* RuCu2Al6 (P-3m1), (10-10) surface, 10.5 Å film: optB88-vdW work function φ 4.48 eV
* MnSbTe, point defect Va_{Mn}× in a sheet, 36-atom cell: DFT (PBEsol) (remark: doubtful) work function φ 4.38 eV
* intermetallic Hf2NbGa (P4/mmm, No. 123), (1 1 0) surface plane, 4.9 Å film: DFT (r2SCAN) work function φ 4.33 eV
* VTc (Pm-3m), (110) surface, 8.5 Å film: r2SCAN+SOC work function φ 4.77 eV
* titanium aluminum vanadium carbide (TiAlV2C4) (C2/m, No. 12), (0 1 0) surface plane, 5.9 Å film: DFT (r2SCAN) work function φ 4.18 eV
* intermetallic NbWMo (C2/m, No. 12), (1 1 0) surface plane, 7.8 Å film: DFT (r2SCAN) work function φ 3.98 eV
* intermetallic Ag3Sn (P6_3/mmc, No. 194), (10-10) surface plane, 10.3 Å film: r2SCAN+rVV10 (remark: doubtful) work function φ 4.40 eV
* intermetallic TiVMoPt (F-43m, No. 216), (1 1 0) surface plane, 6.5 Å film: DFT (r2SCAN) work function φ 4.63 eV
* rubidium potassium platinum telluride (RbKPtTe2) (Imm2, No. 44), (1 0 0) surface plane, 10.0 Å film: DFT (r2SCAN) (remark: doubtful) work function φ 3.45 eV
* zirconium tin telluride (ZrSnTe4), 2D sheet: hybrid DFT (HSE06) (remark: doubtful: this k-mesh is coarse for a metal) work function φ 5.46 eV
* tantalum telluride (TaTe2) (P-6m2, No. 187), 2D sheet, 1 layer: HSE06+D3(BJ) work function φ 5.04 eV
* NpPd2Si2 (I4/mmm), (100) surface, 4.0 Å film: hybrid DFT (HSE06) (remark: not the ground state) work function φ 4.24 eV
* intermetallic Pt5Sn (C2/m, No. 12), (1 0 0) surface plane, 4.2 Å film: DFT (PBEsol) work function φ 5.22 eV
* intermetallic Ta3W5 (P4/mmm, No. 123), (1 1 0) surface plane, 11.3 Å film: HISS work function φ 5.01 eV
* Ta3WMo (C2/m), (010) surface, 6.8 Å film: hybrid DFT (HSE06) work function φ 4.87 eV
* intermetallic Fe5Co2Pt2Ni (P4mm, No. 99), (1 1 0) surface plane, 3.8 Å film: DFT (PBEsol) work function φ 4.97 eV
* Rb3O4F (I4/mmm, No. 139), (1 0 0) surface plane, 6.1 Å film: r2SCAN+D3(BJ) work function φ 3.79 eV
* La3Te2S (P-3m1), (10-10) surface, 11.2 Å film: DFT (LDA) work function φ 3.38 eV
* intermetallic TiPt (Pnma, No. 62), (0 0 1) surface plane, 5.4 Å film: TM work function φ 4.20 eV
* Ca3Ag3As2Sb (P-62m, No. 189), (10-10) surface plane, 18.7 Å film: vdW-DF2 work function φ 2.75 eV
* intermetallic NiAuSn6 (R-3, No. 148), (11-20) surface plane, 12.7 Å film: DFT (PBEsol) work function φ 4.25 eV
* strontium calcium bismuth sulfide (Sr2Ca2Bi2S) (I4/mmm, No. 139), (1 0 0) surface plane, 12.9 Å film: BEEF-vdW work function φ 3.39 eV
* intermetallic Zr2Ni4ZnAl (P-3m1, No. 164), (10-10) surface plane, 14.1 Å film: DFT (r2SCAN) work function φ 3.75 eV
* intermetallic PtCu6 (I4/mmm, No. 139), (0 0 1) surface plane, 11.4 Å film: DFT (r2SCAN) work function φ 4.45 eV